Compound  Space group  System  Method  Result
cubic Nb6WSi  Pm-3, No. 200  keeping the V6WSi lattice  SevenNet-0 (machine-learned potential)  Voigt–Reuss–Hill shear modulus 121.7 GPa; modulus of elasticity (Hill average) 340.5 GPa; elastic stiffness c11 835.8 GPa; elastic stiffness c12 427.4 GPa; elastic stiffness c44 84.87 GPa; Voigt-Reuss-Hill Poisson ratio ν_VRH 0.399
hexagonal BaRh3Cu2  P6/mmm, No. 191  -  MACE-MPA-0 (machine-learned potential)  Voigt–Reuss–Hill shear modulus 49.65 GPa; modulus of elasticity (Hill average) 129.5 GPa; elastic stiffness c11 164.3 GPa; elastic stiffness c12 78.49 GPa; elastic stiffness c13 79.38 GPa; elastic stiffness c33 188.5 GPa
tetragonal Fe2Ni9Si  P4/mmm, No. 123  -  MACE-MPA-0 (machine-learned potential)  Voigt–Reuss–Hill shear modulus 96.29 GPa; modulus of elasticity (Hill average) 250.4 GPa; elastic stiffness c11 291.3 GPa; elastic stiffness c12 161.7 GPa; elastic stiffness c13 169.8 GPa; elastic stiffness c33 293.5 GPa
rhombohedral KTlBr2  R-3m, No. 166  keeping the KTlI2 lattice  LDA  Voigt–Reuss–Hill shear modulus 6.62 GPa; modulus of elasticity (Hill average) 16.07 GPa; elastic stiffness c11 17.44 GPa; elastic stiffness c12 4.40 GPa; elastic stiffness c13 5.81 GPa
tetragonal CdTa2Mo  P4/mmm, No. 123  -  PET-MAD-S 1.6 (machine-learned potential)  Voigt–Reuss–Hill shear modulus 60.19 GPa; modulus of elasticity (Hill average) 158.7 GPa; elastic stiffness c11 226.4 GPa; elastic stiffness c12 122.7 GPa; elastic stiffness c13 125.4 GPa; elastic stiffness c33 149.5 GPa
Rb2CdGeSe4  I-4  -  PET-MAD-S 1.6 (machine-learned potential)  Voigt–Reuss–Hill shear modulus 7.14 GPa; modulus of elasticity (Hill average) 19.49 GPa; elastic stiffness c11 54.91 GPa; elastic stiffness c12 20.13 GPa; elastic stiffness c13 16.41 GPa; elastic stiffness c33 22.81 GPa
cubic BaCa3O4  Pm-3m, No. 221  keeping the SrCa3O4 lattice  WC  Voigt–Reuss–Hill shear modulus 71.27 GPa; modulus of elasticity (Hill average) 184.1 GPa; elastic stiffness c11 292.9 GPa; elastic stiffness c12 74.15 GPa; elastic stiffness c44 53.14 GPa
tetragonal Cu3Ir4  I4/mmm, No. 139  -  MACE-MPA-0 (machine-learned potential)  Voigt–Reuss–Hill shear modulus 112.6 GPa; modulus of elasticity (Hill average) 290.5 GPa; elastic stiffness c11 458.7 GPa; elastic stiffness c12 126.0 GPa; elastic stiffness c13 176.0 GPa; elastic stiffness c33 255.4 GPa
trigonal VWMoSe6  P3m1, No. 156  -  r²SCAN+rVV10  Voigt–Reuss–Hill shear modulus 31.50 GPa; modulus of elasticity (Hill average) 77.47 GPa; elastic stiffness c11 177.4 GPa; elastic stiffness c12 46.02 GPa; elastic stiffness c13 12.95 GPa; elastic stiffness c33 42.14 GPa
KBaP  F-43m  -  SOGGA  Voigt–Reuss–Hill shear modulus 12.31 GPa; modulus of elasticity (Hill average) 32.01 GPa; elastic stiffness c11 50.20 GPa; elastic stiffness c12 14.92 GPa; elastic stiffness c44 9.64 GPa
monoclinic Sr2SnO2S2  C2/m, No. 12  -  MACE-MPA-0 (machine-learned potential)  Voigt–Reuss–Hill shear modulus 24.72 GPa; modulus of elasticity (Hill average) 64.27 GPa; Voigt-Reuss-Hill Poisson ratio ν_VRH 0.300; longitudinal sound speed in the polycrystalline material 4.339 km s⁻¹; transverse elastic wave velocity in the polycrystal 2.319 km s⁻¹; elastic Debye temperature θD 283.5 K
rhombohedral CaLi4P2  R-3m, No. 166  -  PET-MAD-S 1.6 (machine-learned potential)  Voigt–Reuss–Hill shear modulus 40.46 GPa; modulus of elasticity (Hill average) 93.42 GPa; elastic stiffness c11 116.0 GPa; elastic stiffness c12 21.53 GPa; elastic stiffness c13 8.91 GPa; elastic stiffness c33 98.03 GPa
Sn2BO3Br  P321  -  MACE-MPA-0 (machine-learned potential)  Voigt–Reuss–Hill shear modulus 13.18 GPa; modulus of elasticity (Hill average) 34.47 GPa; elastic stiffness c11 68.56 GPa; elastic stiffness c12 42.05 GPa; elastic stiffness c13 12.35 GPa; elastic stiffness c33 32.66 GPa
monoclinic Ag7Ni3  C2/m, No. 12  -  PET-OMat-S (machine-learned potential)  Voigt–Reuss–Hill shear modulus 31.83 GPa; modulus of elasticity (Hill average) 86.78 GPa; Voigt-Reuss-Hill Poisson ratio ν_VRH 0.363; longitudinal sound speed in the polycrystalline material 3.867 km s⁻¹; transverse elastic wave velocity in the polycrystal 1.793 km s⁻¹; elastic Debye temperature θD 240.5 K
tetragonal WPt6Sn  P4/mmm, No. 123  -  MACE-MPA-0 (machine-learned potential)  Voigt–Reuss–Hill shear modulus 52.36 GPa; modulus of elasticity (Hill average) 145.2 GPa; elastic stiffness c11 305.0 GPa; elastic stiffness c12 179.7 GPa; elastic stiffness c13 174.8 GPa; elastic stiffness c33 254.5 GPa
orthorhombic Nb2Co2GeGa  Pmc2_1, No. 26  -  MACE-MPA-0 (machine-learned potential)  Voigt–Reuss–Hill shear modulus 57.27 GPa; modulus of elasticity (Hill average) 155.6 GPa; Voigt-Reuss-Hill Poisson ratio ν_VRH 0.358; longitudinal sound speed in the polycrystalline material 5.486 km s⁻¹; transverse elastic wave velocity in the polycrystal 2.579 km s⁻¹; elastic Debye temperature θD 355.8 K
RbAgC2  P42/mmc  -  SevenNet-0 (machine-learned potential)  Voigt–Reuss–Hill shear modulus 12.58 GPa; modulus of elasticity (Hill average) 32.51 GPa; elastic stiffness c11 146.5 GPa; elastic stiffness c12 2.52 GPa; elastic stiffness c13 4.99 GPa; elastic stiffness c33 16.72 GPa
RbCuSe  P63/mmc  -  PET-MAD-S 1.6 (machine-learned potential)  Voigt–Reuss–Hill shear modulus 23.54 GPa; modulus of elasticity (Hill average) 58.27 GPa; elastic stiffness c11 89.45 GPa; elastic stiffness c12 28.80 GPa; elastic stiffness c13 15.41 GPa; elastic stiffness c33 51.54 GPa
cubic Cs2NaGaBr6  Fm-3m, No. 225  -  PBEsol  Voigt–Reuss–Hill shear modulus 10.55 GPa; modulus of elasticity (Hill average) 26.75 GPa; elastic stiffness c11 37.13 GPa; elastic stiffness c12 10.26 GPa; elastic stiffness c44 8.97 GPa
rhombohedral InTlF6  R-3, No. 148  keeping the BiTlF6 lattice  r2SCAN  Voigt–Reuss–Hill shear modulus 18.15 GPa; modulus of elasticity (Hill average) 34.08 GPa; elastic stiffness c11 22.52 GPa; elastic stiffness c12 -11.15 GPa; elastic stiffness c13 10.64 GPa
triclinic Pb2Cd2SnSe5  P-1, No. 2  P-1 chemical order, 60% hetero-pairs  MACE-MPA-0 (machine-learned potential)  Voigt–Reuss–Hill shear modulus 19.28 GPa; modulus of elasticity (Hill average) 50.31 GPa; maximum zone-centre vibrational frequency of the computational cell 144.4 cm^-1; E − E(C2/m ordering) -3.971 meV atom⁻¹; Voigt-Reuss-Hill Poisson ratio ν_VRH 0.305; longitudinal sound speed in the polycrystalline material 3.111 km s⁻¹
tetragonal selenium(IV) oxide  P4_2/mbc, No. 135  -  rev-vdW-DF2  Voigt–Reuss–Hill shear modulus 8.87 GPa; modulus of elasticity (Hill average) 24.06 GPa; elastic stiffness c11 35.93 GPa; elastic stiffness c12 24.20 GPa; elastic stiffness c13 5.07 GPa
trigonal Hg2CdSeTe2  P3m1, No. 156  -  PET-OMat-S (machine-learned potential)  Voigt–Reuss–Hill shear modulus 14.54 GPa; modulus of elasticity (Hill average) 38.50 GPa; elastic stiffness c11 61.08 GPa; elastic stiffness c12 26.98 GPa; elastic stiffness c13 22.89 GPa; elastic stiffness c33 61.00 GPa
PtNi3Ge4  Pm  -  MACE-MPA-0 (machine-learned potential)  Voigt–Reuss–Hill shear modulus 48.56 GPa; modulus of elasticity (Hill average) 128.9 GPa; Voigt-Reuss-Hill Poisson ratio ν_VRH 0.327; longitudinal sound speed in the polycrystalline material 4.480 km s⁻¹; transverse elastic wave velocity in the polycrystal 2.270 km s⁻¹; elastic Debye temperature θD 310.1 K
tetragonal Ta5Co4Mo  P4/mmm, No. 123  -  PET-OMat-S (machine-learned potential)  Voigt–Reuss–Hill shear modulus 64.58 GPa; modulus of elasticity (Hill average) 175.1 GPa; elastic stiffness c11 287.6 GPa; elastic stiffness c12 171.6 GPa; elastic stiffness c13 161.5 GPa; elastic stiffness c33 259.6 GPa
tetragonal Nb8Ru3Zn  P4/mmm, No. 123  -  MACE-MPA-0 (machine-learned potential)  Voigt–Reuss–Hill shear modulus 40.81 GPa; modulus of elasticity (Hill average) 114.4 GPa; elastic stiffness c11 240.7 GPa; elastic stiffness c12 184.6 GPa; elastic stiffness c13 152.4 GPa; elastic stiffness c33 278.6 GPa
rhombohedral W2Co3NiSi6  R3m, No. 160  -  MACE-MPA-0 (machine-learned potential)  Voigt–Reuss–Hill shear modulus 62.12 GPa; modulus of elasticity (Hill average) 167.4 GPa; elastic stiffness c11 239.3 GPa; elastic stiffness c12 145.4 GPa; elastic stiffness c13 139.3 GPa; elastic stiffness c33 341.5 GPa
tetragonal CrNi6Al  P4/mmm, No. 123  -  MACE-MPA-0 (machine-learned potential)  Voigt–Reuss–Hill shear modulus 98.41 GPa; modulus of elasticity (Hill average) 250.5 GPa; elastic stiffness c11 273.5 GPa; elastic stiffness c12 138.3 GPa; elastic stiffness c13 142.7 GPa; elastic stiffness c33 259.2 GPa
orthorhombic NbCuAl  Imma, No. 74  keeping the ZrCuAl lattice  MACE-MPA-0 (machine-learned potential)  Voigt–Reuss–Hill shear modulus 56.62 GPa; modulus of elasticity (Hill average) 138.5 GPa; Voigt-Reuss-Hill Poisson ratio ν_VRH 0.223; longitudinal sound speed in the polycrystalline material 5.047 km s⁻¹; transverse elastic wave velocity in the polycrystal 3.014 km s⁻¹; elastic Debye temperature θD 391.8 K
monoclinic AmCl2  P2_1/c, No. 14  -  r2SCAN  Voigt–Reuss–Hill shear modulus 11.64 GPa; modulus of elasticity (Hill average) 29.81 GPa; maximum site-projected spin moment 6.558 μB; Voigt-Reuss-Hill Poisson ratio ν_VRH 0.281; longitudinal sound speed in the polycrystalline material 2.496 km s⁻¹; transverse elastic wave velocity in the polycrystal 1.378 km s⁻¹
tetragonal Rh2ZnCoBi8  I4/mmm, No. 139  -  PET-OMat-S (machine-learned potential)  Voigt–Reuss–Hill shear modulus 19.47 GPa; modulus of elasticity (Hill average) 53.22 GPa; elastic stiffness c11 108.4 GPa; elastic stiffness c12 45.31 GPa; elastic stiffness c13 44.81 GPa; elastic stiffness c33 111.9 GPa
monoclinic LaTlInYSe4  P2/m, No. 10  -  PET-MAD-S 1.6 (machine-learned potential)  Voigt–Reuss–Hill shear modulus 22.06 GPa; modulus of elasticity (Hill average) 55.69 GPa; Voigt-Reuss-Hill Poisson ratio ν_VRH 0.262; longitudinal sound speed in the polycrystalline material 3.413 km s⁻¹; transverse elastic wave velocity in the polycrystal 1.938 km s⁻¹; elastic Debye temperature θD 205.3 K